First-principles data

monoclinic Cu2H2OS [Pm, monoclinic], [010] axis strained uniaxially by -2.4% | hybrid DFT (HSE06) | calculated band gap 1.4 eV